DFT results

Formula	Space group	Method	Magnetic moment [μB per atom]
CuPbTl₂F₆	No. 2	r²SCAN+U	0.00